Compound, Space group, System, Functional, Remark, top zone-centre optical mode [cm^-1]
tetragonal Ir₄PdPt₃, I4/mmm, on the lattice of Co4PdPt3, PBEsol, without LO-TO splitting, 291
D03 triiron silicide, -, -, r2SCAN, without LO-TO splitting, 346
monoclinic cesium dititanate (Cs₂Ti₂O₅), C2/m, -, r2SCAN+D3(BJ), without LO-TO splitting, 888
orthorhombic BaPb₃Se₄, Cmmm, -, PET-OMAD-S (machine-learned potential), without LO-TO splitting, 147